Crystal  System  Method  Remark  Result
single F atom inserted into amorphous Hf₄₁Si₁₁N₄₈  mean of the supercells, without zero-point correction  RPBE on rescaled r2SCAN geometries  not checked against measurements; a most stable site has a host atom moved to another place, and a lower one may have been missed; a learned potential made the glass  E_sol (most stable site, per atom, vs. F₂ gas) -4.64 eV
an extra N atom in amorphous Ir45Ta55  mean over cells, without zero-point energy  r²SCAN  not checked against measurements; a learned potential made the glass  E_sol (most stable site, per atom, vs. N₂ gas) -2.61 eV
single C atom inserted into amorphous Ta₅₀C₂₅N₂₅  one simulation cell, preferred (lowest-energy) site, with Ta at 2.07, 2.28, 2.31, 2.35, 2.44 Å, ZPE neglected  r²SCAN  not checked against measurements; a most stable site has a host atom moved to another place, and a lower one may have been missed; a learned potential made the glass  per-atom solution energy at the ground-state site, relative to diamond -0.28 eV
an extra Cl atom in amorphous Ta50N32O18  mean over cells, without zero-point energy  r²SCAN  not checked against measurements; a cell of the glass isn't fully settled; a most stable site has a host atom moved to another place, and a lower one may have been missed; a learned potential made the glass  E_sol (most stable site, per atom, vs. Cl₂ gas) -1.83 eV
single Ar atom inserted into amorphous Ta₃₆Si₁₄N₅₀  in one cell, at the most stable site, with nearby atoms N 2.55, N 2.57, N 2.80, N 2.81, Si 2.82, N 2.85, Si 2.89, Ta 3.05, Ta 3.14, Ta 3.25, Ta 3.41, Ta 3.55, Ta 3.74, Ta 3.88 Å away, without zero-point energy  r²SCAN  not checked against measurements; a learned potential made the glass  solution energy at the most stable site per atom, from Ar gas 3.21 eV
single Ar atom inserted into amorphous Ti₃₅Al₁₅N₅₀  in one cell, at the most stable site, with nearby atoms Ti 2.57, Ti 2.58, Ti 2.58, N 2.69, Al 2.71, N 2.72, N 2.83, N 2.83, N 2.85, Ti 3.01, Ti 3.06, Ti 3.16 Å away, without zero-point energy  RPBE on rescaled r2SCAN geometries  not checked against measurements; a most stable site has a host atom moved to another place, and a lower one may have been missed; a learned potential made the glass  solution energy at the most stable site per atom, from Ar gas 3.84 eV
single Ar atom inserted into amorphous WSi₂  in one cell, at the most stable site, with nearby atoms Si 2.71, Si 2.84, Si 2.91, Si 2.97, Si 3.05, Si 3.07, Si 3.14, Si 3.21, Si 3.21, Si 3.25, Si 3.31, W 3.38, W 3.44, W 3.45, W 3.49, W 3.60, W 3.70, W 3.94 Å away, without zero-point energy  RPBE on rescaled r2SCAN geometries  not checked against measurements; a site's energy may be too low, if the glass itself settled; a most stable site has a host atom moved to another place, and a lower one may have been missed; a learned potential made the glass  solution energy at the most stable site per atom, from Ar gas 4.32 eV
single N atom inserted into amorphous W₂C  one simulation cell, preferred (lowest-energy) site, with W at 2.02, 2.05, 2.07, 2.13, 2.55 Å, ZPE neglected  RPBE on rescaled r2SCAN geometries  not checked against measurements; a most stable site has a host atom moved to another place, and a lower one may have been missed; a learned potential made the glass  E_sol (most stable site, per atom, vs. N₂ gas) -0.92 eV
an extra Br atom in amorphous MoN  in one cell, at the most stable site, with nearby atoms Mo 2.49, Mo 2.54, Mo 2.57, N 2.64, Mo 2.81, N 2.83, N 2.83, N 2.86 Å away, without zero-point energy  PBEsol on rescaled r2SCAN geometries  not checked against measurements; the glass itself settled at a site, which makes this unsure; a most stable site has a host atom moved to another place, and a lower one may have been missed; a learned potential made the glass  E_sol (most stable site, per atom, vs. Br₂ gas) 0.01 eV
single F atom inserted into amorphous Ta₅₀C₂₅N₂₅  in one cell, at the most stable site, with nearby atoms Ta 2.24, Ta 2.25, Ta 2.27, Ta 2.52, N 2.57 Å away, without zero-point energy  RPBE on rescaled r2SCAN geometries  not checked against measurements; the glass itself settled at a site, which makes this unsure; a most stable site has a host atom moved to another place, and a lower one may have been missed; a learned potential made the glass  E_sol (most stable site, per atom, vs. F₂ gas) -3.14 eV
single C atom inserted into amorphous Ru₇₀Ta₃₀  in one cell, at the most stable site, with nearby atoms Ru 2.07, Ru 2.09, Ru 2.14, Ru 2.19, Ta 2.31, Ta 2.35, Ta 2.43 Å away, without zero-point energy  PBEsol on rescaled r2SCAN geometries  not checked against measurements; a learned potential made the glass  per-atom solution energy at the ground-state site, relative to diamond 0.02 eV
an extra H atom in amorphous W4N  mean over cells, without zero-point energy  PBEsol on rescaled r2SCAN geometries  not checked against measurements; a learned potential made the glass  E_sol (most stable site, per atom, vs. H₂ gas) -0.38 eV
single H atom inserted into amorphous Ti₄₇N₃₃O₂₀  mean of the supercells, without zero-point correction  RPBE on rescaled r2SCAN geometries  not checked against measurements; a learned potential made the glass  E_sol (most stable site, per atom, vs. H₂ gas) -0.31 eV
single O atom inserted into amorphous TaB₂  in one cell, at the most stable site, with nearby atoms B 1.48, Ta 2.08, Ta 2.14, Ta 2.19 Å away, without zero-point energy  PBEsol on rescaled r2SCAN geometries  not checked against measurements; a learned potential made the glass  solution energy Es per dissolved atom at the energetically preferred site, from O₂ gas (spin S = 1) -2.66 eV
single He atom inserted into amorphous Ta₄N₅  in one cell, at the most stable site, with nearby atoms N 2.44, N 2.44, N 2.47, N 2.49, N 2.51, N 2.51, Ta 2.59, Ta 2.71, Ta 2.76, Ta 3.08, Ta 3.18 Å away, without zero-point energy  r²SCAN  not checked against measurements; a learned potential made the glass  solution energy at the most stable site per atom, from He gas 0.64 eV
single O atom inserted into amorphous Ti₄₂Si₈N₅₀  in one cell, at the most stable site, with nearby atoms Si 1.64, Ti 2.10, Ti 2.21 Å away, without zero-point energy  RPBE on rescaled r2SCAN geometries  not checked against measurements; a most stable site has a host atom moved to another place, and a lower one may have been missed; a learned potential made the glass  solution energy Es per dissolved atom at the energetically preferred site, from O₂ gas (spin S = 1) -4.50 eV